Computed values

| crystal | symmetry | system | theory | remark | result |
|---|---|---|---|---|---|
| NiPt$_{3}$Ge$_{2}$ | Pmc2$_{1}$, orthorhombic | - | PBEsol+DMFT | - | maximum PM-phase persistent d-shell moment 0.083 μ_B; maximum short-time (τ = 0) d-shell moment 0.986 μ_B; quasiparticle mass enhancement 1.224 |
| Hf$_{8}$AlGa$_{3}$N$_{4}$ | R$\bar{3}$m, rhombohedral | - | SCAN+rVV10 | doubtful: it includes the strain energy of another functional's geometry | enthalpy of formation -1.22 eV/atom |
| V10Si6C | P-31m | neutral V vacancy (site 1 of 3), 34-atom cell | LDA | - | density of states within about 0.4 eV of the Fermi energy 0.692 states/eV per atom |
| Rb$_{2}$CdO$_{2}$(010) | Pbcn, orthorhombic | 9.5 Å thick layer | HSE06 | - | calculated band gap 1.86 eV |
| ScMn$_{3}$S$_{4}$ | Pm$\bar{3}$m, cubic | - | r2SCAN | not the ground state | Hill-averaged Poisson ratio 0.264; longitudinal wave velocity of the polycrystalline aggregate 6.292 km/s; isotropic aggregate V$_{S}$ 3.564 km/s; θ$_{D}$ from elastic constants 453.7 K |
| HfCo6Ge4Si2 | P312 | Zn substituting for Ge (site 1 of 3), 1 in 12 | r2SCAN | - | a-axis lattice constant 4.942 Å; unit-cell edge length c 7.637 Å; average distance from the impurity site to the 6 nearest atoms 2.417 Å; volumetric strain based on volume per atom -0.074 % |
| alpha-tin | Fd$\bar{3}$m, cubic | substitutional calcium atom (Ca$_\text{Sn}$), substitution level 1/32 | vdW-DF-cx | - | density of states within about 0.4 eV of the Fermi energy 0.252 states/eV per atom |
| CaMgSb | I4/mmm, tetragonal | hafnium-on-calcium substitution (Hf$_\text{Ca}$), substitution level 1/18 | r2SCAN | - | a-axis lattice constant 4.443 Å; unit-cell edge length c 16.03 Å; average distance from the impurity site to the 9 nearest atoms 3.188 Å; volumetric strain based on volume per atom -1.301 % |
| Cs$_{2}$NiP$_{2}$S$_{6}$ | P2$_{1}$/c, monoclinic | barium-on-cesium substitution (Ba$_\text{Cs}$), substitution level 1/8 | r2SCAN | - | net μ$_{spin}$ per cell 7 μ_B; maximum atom-resolved spin moment 1.413 μ_B |
| Ca$_{6}$Ir$_{6}$AlGa$_{2}$ | Immm, orthorhombic | - | PBEsol | - | density of states within about 0.4 eV of the Fermi energy 0.484 states/eV per atom; excess enthalpy over a mechanical mixture of Immm Ca$_{2}$Ir$_{2}$Ga and Immm Ca$_{2}$Ir$_{2}$Al -0.151 meV per atom |
| RbSnInCl$_{6}$(11$\bar{2}$0) | P312, trigonal | 10.6 Å thick layer | MS1 | - | CBM depth below vacuum 3.35 eV |
| Ti$_{2}$AgAu$_{3}$Ga$_{2}$ | P4mm, tetragonal | - | HSE06 | - | density of states within about 0.4 eV of the Fermi energy 0.402 states/eV per atom; spin polarization near E$_{F}$ 8.36 %; maximum atom-resolved spin moment 0.999 μ_B; excess enthalpy over a mechanical mixture of P4/mmm TiAu$_{2}$Ga and P4/mmm TiAg$_{2}$Ga -9.174 meV per atom |
| In$_{2}$Se (indium(I) selenide) | P6$_{3}$/mmc, hexagonal | neutral vacancy on the selenium sublattice (V$_\text{Se}$), indium-rich, 24 atoms/cell | r²SCAN+SOC | - | defect formation enthalpy ΔH$_{f}$ 1.09 eV |
| Sr$_{2}$CuNi$_{3}$Sb$_{4}$ | P$\bar{4}$m2, tetragonal | neutral interstitial carbon atom (C$_\text{i}$), supercell of 30 atoms | HSE06 | - | density of states within about 0.4 eV of the Fermi energy 0.341 states/eV per atom |
| triclinic Mg₄TeSeS₁₀ | No. 2 | - | PET-OMat-S (machine-learned potential) | - | arithmetic mean of the Voigt and Reuss shear moduli 20.47 GPa; Young's modulus (Voigt–Reuss–Hill average) 52.17 GPa; maximum zone-centre phonon frequency ω$_{max}$ of the modelled cell 511.4 cm-1; Hill-averaged Poisson ratio 0.274; longitudinal wave velocity of the polycrystalline aggregate 4.724 km/s; isotropic aggregate V$_{S}$ 2.636 km/s |
| Au$_{6}$Mg$_{5}$Cu$_{3}$ | Amm2, orthorhombic | - | r2SCAN | - | density of states within about 0.4 eV of the Fermi energy 0.281 states/eV per atom |